{"formula": "La3PSe2", "sg": "Immm, No. 71", "case": "P_Se^{×}, 30-atom cell, μ_i = μ_i(pure element)", "xc": "r2SCAN+SOC", "remark": "doubtful: it includes the strain energy of another functional's geometry", "defect formation enthalpy ΔH_f [eV]": 0.71}
{"formula": "Ti4CSb2P", "sg": "P-3m1, No. 164", "case": "O_i^{×}, 32-atom cell, μ_i = μ_i(pure element)", "xc": "DFT-LDA", "remark": "doubtful: it includes the strain energy of another functional's geometry", "defect formation enthalpy ΔH_f [eV]": -2.26}
{"formula": "CaPtGa", "sg": "P-6m2, No. 187", "case": "V_Pt^{×}, 36-atom cell, μ_i = μ_i(pure element)", "xc": "r²SCAN", "defect formation enthalpy ΔH_f [eV]": 2.24}
{"formula": "La2Ir3PdSi4", "sg": "P-4m2", "case": "neutral La vacancy, 30-atom cell, from the pure elements", "xc": "r2SCAN-L", "remark": "doubtful: it includes the strain energy of another functional's geometry", "defect formation enthalpy ΔH_f [eV]": 4.35}
{"formula": "Mg2Rh2Al", "sg": "P4/mbm, No. 127", "case": "V_Mg^{×}, 40-atom cell, μ_i = μ_i(pure element)", "xc": "PET-OMAD-S (machine-learned potential)", "defect formation enthalpy ΔH_f [eV]": 2.59}
{"formula": "Ta2VW3", "sg": "P4/mmm, No. 123", "case": "O_i^{×}, 24-atom cell, μ_i = μ_i(pure element)", "xc": "HSE", "remark": "doubtful: it includes the strain energy of another functional's geometry", "defect formation enthalpy ΔH_f [eV]": -0.87}
{"formula": "Sr2RuRhGe2", "sg": "P-4m2, No. 115", "case": "V_Ru^{×}, 24-atom cell, μ_i = μ_i(pure element)", "xc": "GGA-PBEsol", "defect formation enthalpy ΔH_f [eV]": 1.11}
{"formula": "Sb6SSe3Te5", "sg": "P1, No. 1", "case": "Te_i^{×}, 30-atom cell, μ_i = μ_i(pure element)", "xc": "HSE06+D3(BJ)", "remark": "doubtful: it includes the strain energy of another functional's geometry", "defect formation enthalpy ΔH_f [eV]": 0.91}
{"formula": "MgPbSe2", "sg": "P-1, No. 2", "case": "F_i^{×}, 32-atom cell, μ_i = μ_i(pure element)", "xc": "r2SCAN+SOC", "remark": "doubtful: it includes the strain energy of another functional's geometry", "defect formation enthalpy ΔH_f [eV]": -2.99}
{"formula": "RbGeF2Cl", "sg": "P21/m, No. 11", "case": "V_Rb^{×}, 40-atom cell, μ_i = μ_i(pure element)", "xc": "r²SCAN", "defect formation enthalpy ΔH_f [eV]": 5.07}
{"formula": "In3Ga4PAs6", "sg": "P1, No. 1", "case": "V_Ga^{×} (site 4 of 4), 28-atom cell, μ_i = μ_i(pure element)", "xc": "HSE", "remark": "doubtful: it includes the strain energy of another functional's geometry", "defect formation enthalpy ΔH_f [eV]": 4.20}
{"formula": "Sc4IrPd3", "sg": "P4/mmm", "case": "neutral Pd-on-Sc antisite (next to 8 Pd and 6 Sc), 32-atom cell, from the pure elements", "xc": "GGA-PBEsol", "defect formation enthalpy ΔH_f [eV]": 0.57}